compound, space group, method, closest Ru–Si contact distance [angstrom], closest Y–Si contact distance [angstrom]
Y3Ru2Si3, Cmcm, r²SCAN, 2.38, 2.89